{"formula": "Hf3Se4Te2", "sg": "C2/m", "xc": "HISS", "computed band gap [eV]": 0.7}